First-principles data

At the MACE-MPA-0 (machine-learned potential) level, V_Ag× (site 1 of 5) in tetragonal ordered Ag3In0.25Al0.75 [P4/mmm] (32-atom cell, from the pure elements) shows a defect formation enthalpy ΔHf of 0.53 eV.

At the PET-OMat-S (machine-learned potential) level, Ga_i× in monoclinic Sr3Ga2As4 [C2/c] (36-atom cell, from the pure elements) shows a defect formation enthalpy ΔHf of 1.27 eV.